First-principles data

- C40 NbSi₂ (space group P6₂22, #180): PBE N(E) within ~0.2 eV of EF 0.387 states/eV per atom
- rock-salt InP (space group Fm-3m, #225), (110)-oriented surface, 9.8 Å thick film: PBEsol N(E) within ~0.2 eV of EF 0.544 states/eV per atom
- AlCu (space group C2/m, #12), (100)-oriented surface, 17.3 Å thick film: LDA N(E) within ~0.2 eV of EF 0.320 states/eV per atom
- SnMoSSe₃ (space group Cm, #8), sheet, 2L: r2SCAN+rVV10 (remark: doubtful) N(E) within ~0.2 eV of EF 0.351 states/eV per atom
- LiAg2Ge, (110) film, about 9 Å thick: LDA (VWN) N(E) within ~0.2 eV of EF 0.337 states/eV per atom
- NbWTi₂O₈ (space group Immm, #71), (001)-oriented surface, 10.2 Å thick film: r2SCAN N(E) within ~0.2 eV of EF 0.635 states/eV per atom
- Pt3Au2Cu (space group C2/m), (100) surface, 12.9 Å film: PBE (remark: doubtful) N(E) within ~0.2 eV of EF 0.639 states/eV per atom
- HfZr₂NbN₄ (space group P-6m2, #187), (11-20)-oriented surface, 4.6 Å thick film: PBE N(E) within ~0.2 eV of EF 0.746 states/eV per atom
- NbZrN2 (space group P-6m2), (11-20) surface, 7.6 Å film: PBEsol N(E) within ~0.2 eV of EF 0.658 states/eV per atom
- Nb₂W₃Mo₂ (space group C2/m, #12), (100)-oriented surface, 14.8 Å thick film: PBEsol N(E) within ~0.2 eV of EF 0.696 states/eV per atom
- NbCrAlC (space group P-6m2, #187), (11-20)-oriented surface, 4.5 Å thick film: PBEsol N(E) within ~0.2 eV of EF 0.871 states/eV per atom
- ThCd3 (space group P63/mmc): r2SCAN N(E) within ~0.2 eV of EF 0.475 states/eV per atom